Calculated properties

Q: What does N12 give for Ba2AgAsO6 (space group I4/m)?
A: The calculated band gap is 0.4 eV.

Q: What does HSE06 give for FeNi2Te4 (space group C2/m) ((001) in-plane biaxial strain of +3%)?
A: The calculated band gap is 0.0 eV.

Task: estimate the optB86b-vdW result for KSnO3 (space group P4mm).
Answer: calculated band gap 0.0 eV

Q: What does AM05 give for Pt2Ag5 (space group C2/m)?
A: The calculated band gap is 0.0 eV.

Q: What does PBEsol give for ordered K0.5Li0.5F (space group C2/m)?
A: The calculated band gap is 6.2 eV.

Task: estimate the GW (G0W0@r2SCAN) result for YSeO3F (space group P2_1/m).
Answer: calculated band gap 6.6 eV

Task: estimate the HSE06 result for hafnon (hafnium(IV) silicate).
Answer: calculated band gap 7.2 eV
In the lab, HfSiO4 (amorphous) shows a band gap of 6.0 eV.

Task: estimate the HSE06+D3(BJ) result for ordered HfSnSe2.5S1.5 (space group Cm).
Answer: calculated band gap 1.3 eV